Computed values

Formula & Symmetry & Theory & Energy of formation [eV per atom] \\
\hline
LiAlMo2N4 & Pnnm & r²SCAN & -1.04 \\
Hf10RuSb5 & I422 & r²SCAN & -0.56 \\
rhombohedral LaPt$_{9}$Y$_{2}$ & R$\bar{3}$m & r²SCAN & -1.03 \\
Ba4IrO7 & P-1 & r²SCAN & -2.30 \\
hexagonal C$_{4}$CrTi$_{3}$ & P6$_{3}$/mmc & PBEsol & -0.72 \\
tetragonal Cl$_{4}$OU & I4/m & r²SCAN & -2.08 \\
monoclinic GaLuO$_{4}$Zn & P2/m & HSE06 & -2.45 \\
alpha-AgO$_{3}$V & C2/c & r2SCAN+U & -1.73 \\
trigonal GaNi$_{2}$ReTi$_{2}$ & P$\bar{3}$m1 & r²SCAN & -0.49 \\
orthorhombic BeMgO$_{4}$Sn & Pnma & HSE06 & -2.37 \\
Be2AlCN & P63/mmc & r²SCAN & -0.71 \\
KB5C & P31 & r2SCAN+rVV10 & -0.18 \\